According to DFT (HSE06), O3-potassium chromium disulfide (start: HSE06) has an E_g (HSE06 starting point for G₀W₀) of 2.51 eV. According to DFT (HSE06), triclinic FeNbF₆ [P1̄] has an E_g (HSE06 starting point for G₀W₀) of 2.17 eV. According to DFT (HSE06), tetragonal CdCrF₄ [I4/mcm] (start: HSE06) has an E_g (HSE06 starting point for G₀W₀) of 2.55 eV. According to DFT (HSE06), trigonal Co₂OCl₂ [P3̄m1] (start: HSE06) has an E_g (HSE06 starting point for G₀W₀) of 3.87 eV. According to DFT (HSE06), cubic Cs₂CrF₆ [Fm3̄m] (start: HSE06) has an E_g (HSE06 starting point for G₀W₀) of 3.30 eV. According to DFT (HSE06), rhombohedral FeCrO₃ [R3̄] (start: HSE06) has an E_g (HSE06 starting point for G₀W₀) of 2.79 eV. At the DFT (HSE06) level, CoCl [Fm-3m] (start: HSE06) shows an E_g (HSE06 starting point for G₀W₀) of 2.51 eV. At the DFT (HSE06) level, orthorhombic ZnFeF₄ [Cmmm] (start: HSE06) shows an E_g (HSE06 starting point for G₀W₀) of 2.84 eV. At the DFT (HSE06) level, orthorhombic CoFeAlO₄ [Imma] (start: HSE06) shows an E_g (HSE06 starting point for G₀W₀) of 2.26 eV. According to DFT (HSE06), orthorhombic CrSBr (chromium sulfide bromide) [Pmmn] (start: HSE06) has an E_g (HSE06 starting point for G₀W₀) of 1.84 eV. According to DFT (HSE06), CaFe2Se4 [I422] (start: HSE06) has an E_g (HSE06 starting point for G₀W₀) of 1.89 eV. At the DFT (HSE06) level, trigonal LiCrSe₂ [P3̄m1] shows an E_g (HSE06 starting point for G₀W₀) of 1.44 eV. At the DFT (HSE06) level, tetragonal CoF₂ (cobalt(II) fluoride) [I4̄2d] (start: HSE06) shows an E_g (HSE06 starting point for G₀W₀) of 4.76 eV. At the DFT (HSE06) level, tetragonal SrCrF₄ [I4/mcm] shows an E_g (HSE06 starting point for G₀W₀) of 4.31 eV. According to DFT (HSE06), tetragonal CrO (chromium(II) oxide) [P4₂/mmc] (start: HSE06) has an E_g (HSE06 starting point for G₀W₀) of 2.86 eV. According to DFT (HSE06), cubic perovskite potassium vanadium trifluoride has an E_g (HSE06 starting point for G₀W₀) of 3.67 eV.